Computed values

unmodified copper (110), ordered monolayer of the thiol C8H18S (R-SH → RS* + ½ H2, R = octyl), areal density 5.58 nm⁻², 1-molecule supercell / rev-vdW-DF2 (remark: this kind of calculation missed its lab check; without the metal adatoms that real thiolates bind) / film thickness from the topmost atom of the uncoated substrate to the topmost atom of the monolayer, ignoring hydrogen 11.3 Å
EtSH adsorbed on fluorinated bixbyite Y2O3(111), with 9.3 F per nm², molecularly adsorbed at 0.52 per nm² / RPBE-D3//r²SCAN+rVV10 (remark: not checked against measurements; one of several forms of this termination) / adsorption energy (negative if bound) -0.59 eV
a bilayer of PtSSe (S-Pt-Se from the bottom) on HfS2 in AbC AbC stacking, sites lettered from the bottom, anions in capitals, strained to a common lattice / rev-vdW-DF2 (remark: not checked against measurements; sensitive to the choice of valence shells) / spacing of the atomic planes bounding the van der Waals gap 2.806 Å
CF3C(O)CC(CF3)O adsorbed on Ir(100) / r²SCAN+rVV10//rev-vdW-DF2 (remark: the same calculation in rev-vdW-DF2 missed its lab check) / formation energy w.r.t. H2O(g) + CH4(g) + HF(g) + H2(g) 8.51 eV